[r²SCAN+rVV10 with HSE06 band edges] MoSe₂ (0001)/BaMg₂Bi₂ (0001) interface: valence offset (film less substrate) = -1.49 eV, conduction offset (film less substrate) = -0.655 eV
[r²SCAN+rVV10 with HSE06 band edges] YScO₃ (100)/Na₂PtO₂ (001) interface: valence offset (film less substrate) = -1.73 eV, conduction offset (film less substrate) = 1.38 eV
[r²SCAN+rVV10 with HSE06 band edges] RbPrSe₂ (101̄4)/CuBS₂ (101) interface, lattice match 2 (remark: 4f levels left out): valence offset (film less substrate) = -0.641 eV, conduction offset (film less substrate) = -0.863 eV
[r²SCAN+rVV10 with HSE06 band edges] Pn-3m Cu2O(110) on Pm-3m K3OI(110): valence offset (film less substrate) = -0.0624 eV, conduction offset (film less substrate) = -0.465 eV
[r²SCAN+rVV10 with HSE06 band edges] CaZn₂P₂ (0001)/MgO (100) interface: valence offset (film less substrate) = 2.47 eV, conduction offset (film less substrate) = -2.73 eV
[r²SCAN+rVV10 with HSE06 band edges] Ca₂ZnN₂ (001)/SrTiO₃ (100) interface: valence offset (film less substrate) = 1.94 eV, conduction offset (film less substrate) = 0.206 eV
[r²SCAN+rVV10 with HSE06 band edges] CuAlS₂ (110)/InP (110) interface: valence offset (film less substrate) = -0.119 eV, conduction offset (film less substrate) = 1.63 eV
[r²SCAN+rVV10 with HSE06 band edges] RbGeI₃ (110)/InP (110) interface: valence offset (film less substrate) = 0.186 eV, conduction offset (film less substrate) = -0.838 eV
[r²SCAN+rVV10 with HSE06 band edges] CuAlTe₂ (110)/cubic C (110) interface: valence offset (film less substrate) = 0.522 eV, conduction offset (film less substrate) = -2.67 eV
[r²SCAN+rVV10 with HSE06 band edges] Fd-3m Ge(100) on P42/nmc HfO2(001): valence offset (film less substrate) = 4.70 eV, conduction offset (film less substrate) = -0.936 eV [measured: the interface of Ge with HfO2: valence band offset = 3 eV (Ge's edge is the higher, MOCVD film, internal photoemission), conduction band offset = 2 eV (HfO2's edge is the higher, film, oxide grown by MOCVD, internal photoemission)]
[r²SCAN+rVV10 with HSE06 band edges] KCl (100)/AgGaTe₂ (110) interface, lattice match 2: valence offset (film less substrate) = -2.93 eV, conduction offset (film less substrate) = 2.60 eV
[r²SCAN+rVV10 with HSE06 band edges] R-3m RbLaSe2(10-14) on F-43m GaAs(110): valence offset (film less substrate) = -1.12 eV, conduction offset (film less substrate) = 0.447 eV
[r²SCAN+rVV10 with HSE06 band edges] TmNiSb (110)/Si (110) interface (remark: 4f levels left out): valence offset (film less substrate) = 0.324 eV, conduction offset (film less substrate) = -0.409 eV
[r²SCAN+rVV10 with HSE06 band edges] AgInSe₂ (110)/GeSe (100) interface: valence offset (film less substrate) = -0.484 eV, conduction offset (film less substrate) = -0.934 eV
[r²SCAN+rVV10 with HSE06 band edges] SiGe (110)/GeSe (001) interface: valence offset (film less substrate) = 0.282 eV, conduction offset (film less substrate) = -0.0420 eV
[r²SCAN+rVV10 with HSE06 band edges] NbFeSb (110)/CuInSe₂ (101) interface, lattice match 2: valence offset (film less substrate) = 0.0345 eV, conduction offset (film less substrate) = 0.549 eV
[r²SCAN+rVV10 with HSE06 band edges] MgS (100)/Sc₄C₃ (100) interface: valence offset (film less substrate) = -2.66 eV, conduction offset (film less substrate) = 0.207 eV
[r²SCAN+rVV10 with HSE06 band edges] ZnSe (110)/K₂PtS₂ (011) interface, lattice match 2: valence offset (film less substrate) = -1.21 eV, conduction offset (film less substrate) = -1.28 eV
[r²SCAN+rVV10 with HSE06 band edges] BaS (100)/hexagonal BN (0001) interface: valence offset (film less substrate) = 1.94 eV, conduction offset (film less substrate) = -0.517 eV
[r²SCAN+rVV10 with HSE06 band edges] Pca21 ZrO2(110) on I-43d Bi4Si3O12(110): valence offset (film less substrate) = 0.415 eV, conduction offset (film less substrate) = 1.08 eV
[r²SCAN+rVV10 with HSE06 band edges] I-42d AgGaS2(101) on F-43m GaAs(100), fit 2: valence offset (film less substrate) = -1.11 eV, conduction offset (film less substrate) = -0.141 eV
[r²SCAN+rVV10 with HSE06 band edges] LaLuO₃ (001)/PbS (110) interface: valence offset (film less substrate) = -1.97 eV, conduction offset (film less substrate) = 4.14 eV
[r²SCAN+rVV10 with HSE06 band edges] Si₃Ge (210) [diamond structure (310)]/KNdS₂ (101̄4) interface (remark: 4f levels left out): valence offset (film less substrate) = 1.65 eV, conduction offset (film less substrate) = -0.602 eV
[r²SCAN+rVV10 with HSE06 band edges] TiS₃ (001)/TiCoSb (110) interface: valence offset (film less substrate) = 0.170 eV, conduction offset (film less substrate) = -0.144 eV